DFT results

1. vapor-phase conversion of InCl3 to In(CH3C(O)O)Cl2 by protonolysis with CH3C(O)OH (byproduct HCl): ωB97M-V//ωB97X-D3(BJ) heat of reaction ΔH at 298 K -10.0 kJ/mol, ΔG of reaction at 100 °C and 1 bar 0.3 kJ/mol, ΔG of reaction at 200 °C and 1 bar 3.2 kJ/mol, ΔG of reaction at 300 °C and 1 bar 6.1 kJ/mol, ΔG of reaction at 400 °C and 1 bar 8.9 kJ/mol
2. cubic Rh in Fm-3m, atomic H adsorbate on the (111)-oriented surface, stepped (332) slab, no reconstruction, step type: B (close-packed, triangular microfacet), terrace width: 12.3 Å, coverage: 1 H per 8.0 Å of step, site: fcc hollow at step, Rh coordination: 2 edge + 1 terrace: DFT (PBEsol) (remark: not checked against measurements) energy relative to the most stable terrace site -0.02 eV